Computed values

According to r2SCAN meta-GGA, NiSbO2 (C2221) (spins ferromagnetic) has a net magnetic moment of 0.26 μB per atom.